Calculated properties

Q: What does PBEsol give for triclinic Na₄Al₄As₃P in P1, no. 1?
A: The conduction-band effective mass is 0.32 m0.

Q: What does r²SCAN give for orthorhombic Ba₅SSe₄ in Immm, no. 71 (remark: doubtful)?
A: The conduction-band effective mass is 0.43 m0.

Task: estimate the r²SCAN result for Mg2Hf2Ti in I4/mmm.
Answer: mean atomic volume 21.1 Å^3/atom

Task: estimate the HSE06+D3 result for hexagonal Ga₂TeS in P-6m2, no. 187 (P3m1 order with 0% unlike pairs).
Answer: density 4.728 g cm⁻³, average nearest-neighbour interatomic distance 2.464 Å, length of lattice vector a 3.839 Å and unit-cell parameter c 32.93 Å

Q: What does rev-vdW-DF2 give for trigonal W₂SnS₆ in P3m1, no. 156?
A: The DOS near E_F (about ±0.2 eV) is 0.088 states/eV per atom.

Q: What does HSE06 give for tetragonal digallium pentatelluride in I4/m, no. 87 (+3.38% shear strain between [001] and [100])?
A: The average nearest-neighbour interatomic distance is 2.696 Å, the minimum first-shell distance around Ga is 2.644 Å and the distance from gallium to the furthest atom in its first coordination sphere is 2.651 Å.

Q: What does rVV10 give for triclinic BiSb₃P₄Se₄ in P1, no. 1 (on the lattice of BiSb3P4S4)?
A: The average nearest-neighbour interatomic distance is 2.393 Å and the mean first-shell distance at the Se site is 2.312 Å.

Q: What does rSCAN give for tetragonal Ca₂ZnWO₆ in I4/m, no. 87 (on the lattice of Sr2ZnWO6)?
A: The theoretical band gap is 3.27 eV.

Task: estimate the rev-vdW-DF2 result for monoclinic Se₂I in C2/m, no. 12.
Answer: avg. NN distance at the I site (2 neighbors) 2.903 Å

Task: estimate the WC result for orthorhombic Sc₂MnNi₃ in Cmmm, no. 65.
Answer: DOS near E_F (about ±0.2 eV) 0.711 states/eV per atom, electron spin polarization in an energy window around E_F -23.63 % and highest spin magnetic moment among all atomic sites 3.335 Bohr magnetons

Q: What does r²SCAN give for trigonal PtSnMoTe₆ in P3m1, no. 156?
A: The DOS near E_F (about ±0.2 eV) is 0.507 states/eV per atom.

Q: What does SevenNet-0 (machine-learned potential) give for trigonal Ga₄Al₂PSb₅ in P3m1, no. 156?
A: The stiffness matrix element C44 is 16.52 GPa, the Poisson's ratio (Voigt–Reuss–Hill average) is 0.330, the Vickers hardness H_V from an empirical formula is 2.745 GPa, the polycrystalline longitudinal elastic wave velocity v_l is 3.883 km/s, the transverse sound velocity v_t of the polycrystalline aggregate is 1.955 km/s and the Debye temperature Θ_D from the average sound velocity is 214.2 K.

Task: estimate the r²SCAN result for rhombohedral HgPb₄SSe₄ in R3m, no. 160.
Answer: formation enthalpy -0.41 eV per atom

Task: estimate the TASK result for rhombohedral graphite (carbon) (-1% uniaxial strain along [0001]).
Answer: reflectance at 589 nm 26.37 %, refractive index at a wavelength of 589 nm 2.441, k (589 nm) 1.192, refractive index at a wavelength of 193 nm 0.814 and k (193 nm) 0.910
When unstrained C (diamond, Fd-3m) is measured, the refractive index is 2.417 (visible light).

Task: estimate the LDA result for rhombohedral SnPbSi₄CGe₅ in R3, no. 146 (remark: doubtful: it includes the strain energy of another functional's geometry).
Answer: formation enthalpy 0.30 eV per atom

Task: estimate the TM result for V in Im-3m (-2% biaxial strain in the (111) plane).
Answer: DOS near E_F (about ±0.2 eV) 1.773 states/eV per atom, mean magnitude of the group velocity on the Fermi surface 3.867 10⁵ m/s, elastic strain energy 3.196 meV/atom and mean biaxial stress (tension positive) -3.251 GPa

Q: What does r2SCAN+SOC give for cubic neptunium dihydride in Fm-3m, no. 225 (+0.8% biaxial strain in the (001) plane) (remark: not the ground state)?
A: The magnetic moment per atom is 1.12 Bohr magnetons per atom.

Task: estimate the HSE06 result for trigonal RaBi₂O₆ in P-31m, no. 162.
Answer: density 7.595 g cm⁻³, average nearest-neighbour interatomic distance 2.181 Å, length of lattice vector a 5.600 Å, unit-cell parameter c 5.957 Å and avg. NN distance at the Bi site (6 neighbors) 2.102 Å

Task: estimate the PET-OMat-S (machine-learned potential) result for rhombohedral Ir₄ZnGa₃ in R-3m, no. 166 (remark: without LO-TO splitting).
Answer: highest Γ-point phonon frequency 212 cm-1

Q: What does mTASK give for tetragonal BaZnIn₆ in P4/mmm, no. 123?
A: The DOS near E_F (about ±0.2 eV) is 0.268 states/eV per atom.

Task: estimate the HSE06 result for trigonal LaNaSeSO₈ in P3m1, no. 156.
Answer: theoretical E_g (direct) 6.004 eV

Task: estimate the PBEsol result for orthorhombic Mn₃Ir₄Ga in Pmmm, no. 47 (-0.8% biaxial strain in the (001) plane) (remark: doubtful).
Answer: magnetic moment per atom 0.42 Bohr magnetons per atom

Q: What does PBEsol give for MnO in Cm?
A: The magnetic moment per atom is 0.00 Bohr magnetons per atom.

Q: What does r2SCANh give for Ruddlesden-Popper dibarium stannate (+1% uniaxial strain along [110])?
A: The theoretical band gap is 4.29 eV.